First-principles data

PbInO3 [Pm-3m] by GGA-PBEsol -> formation energy -0.95 eV atom⁻¹